{"formula": "ZnPdSr2N", "sg": "P4/mmm", "xc": "HSE12", "computed electronic band gap [eV]": 0.00}